Computed values

Within HSE06, orthorhombic ScSbO4 (space group Cmmm, #65) is found to have a theoretical bandgap of 3.54 eV.
triclinic YBi15O24 (space group P1, #1) was studied in r²SCANh, where its mean atomic volume equals 17.6 Å³/atom.
BeGeSb2 (space group I-42d) was studied in r2SCAN, where its magnetic moment per atom equals 0.00 μB per atom.
Within r2SCAN, monoclinic CoRu3Sn (space group Cm, #8) is found to have a formation energy from the elements of 0.21 eV/atom.
Within r2SCAN, interstitial Se in Y5Zr3N8 (space group R-3m) is found to have a Δμ_tot of the cell upon incorporation of a single Se atom of 0.00 Bohr magnetons.
tetragonal Zn2GeS4 (space group I-42m, #121) was studied in HSE06, where its theoretical min. direct gap equals 3.62 eV and its bandgap calculated with spin–orbit coupling (SOC) equals 3.60 eV.
orthorhombic SrPtCd(210) (space group Pnma, #62) was studied in r2SCAN, where its r²SCAN adsorption energy of O equals -0.08 eV, its DFT-r2SCAN OH adsorption energy equals -1.13 eV and its r2SCAN adsorption energy of O relative to that of OH equals 1.06 eV.
Within r2SCAN, tetragonal MnPt5Si (space group P4/mmm, #123) is found to have a magnetic moment per atom of 0.62 μB per atom.
orthorhombic CaGe2O5 was studied in r2SCAN, where its hole polaron level depth (ε_pol − E_VBM) equals 2.22 eV and its STH binding energy equals 0.871 eV.
Within r2SCAN, monoclinic TmIrO4(11-1) (space group P2/c, #13) (slab: large) is found to have a DFT-r2SCAN OOH adsorption energy of 3.15 eV.
tetragonal ScMo (space group P4/nmm, #129) was studied in r²SCAN+rVV10, where its ρ equals 6.05 g/cc, its formation energy with respect to competing phases equals 31 meV per atom, its cohesive energy equals 5.08 eV/atom and its electronic DOS g(E_F) equals 0.68 per eV per atom.
Within HSE06, M-fergusonite samarium tantalate is found to have a mean atomic volume of 12.8 Å³/atom.
cubic NiMn2S4 (space group Fd-3m, #227) was studied in r2SCAN, where its maximum local magnetic moment equals 3.59 Bohr magnetons, its saturation magnetic polarisation J_s equals 0.59 T, its abs(P(E_F)) equals 100 % and its energy by which FM order is favored over the best competing order equals 68 meV per magnetic atom.
Within the study of a defect (r²SCAN, against HSE06's band edges), Be on Se's site in Bi3(Se2O5)(SeO3)3F (space group P21) is found to have a defect formation energy for a midgap Fermi level, minimized over the allowed atomic chemical potentials of 2.28 eV.
Within r²SCAN+rVV10, LaLuO3 (space group Pnma) is found to have a G of 76 GPa and an E-modulus of 197 GPa.
Within r2SCAN, δ-FeAl3Si2 (space group Pbcn, #60) is found to have a mean E_vac for a set of vacancies of 1.27 eV.
orthorhombic Y3AlS6 (space group Cmc2_1, #36) was studied in TASK, where its excess of the minimum direct energy gap over E_g (DFT, TASK functional) equals 0.00 eV.
Within r2SCAN, monoclinic CoGaGe (space group P2_1/m, #11) is found to have a magnetic moment per atom of 0.00 μB per atom.
Within HSE06, as a correction to r²SCAN+U+rVV10, a (001) slab of krautite (MnHAsO4·H2O) (remark: about 0.4 eV less on a face of like energy; a learned potential puts a cut that couldn't be used 0.49 J/m² lower) is found to have an E_vac − E_VBM (HSE06) of 7.45 eV and a depth of the HSE06 conduction band edge below the vacuum level at the most stable surface of 3.70 eV.
hexagonal DyMgAg (space group P-62m, #189) was studied in r2SCAN, where its compression modulus equals 63 GPa.
FeCo4Al3 (space group Im-3m) was studied in revTPSS, where its maximum local magnetic moment equals 2.66 Bohr magnetons, its saturation magnetic polarisation J_s equals 0.65 T, its abs(P(E_F)) equals 100 % and its energy by which FM order is favored over the best competing order equals 54 meV per magnetic atom.
cubic Ni7Si (space group Fm-3m, #225) was studied in PBEsol, where its compression modulus equals 236 GPa.
Within HSE06+D3, rhombohedral PbBi2Te4 (space group R-3m, #166) is found to have a mean atomic volume of 32.5 Å³/atom.
Within r2SCAN, hexagonal Ca3Cu8Sn4(10-10) (space group P6_3mc, #186) is found to have a surface energy σ of 1.03 J/m2.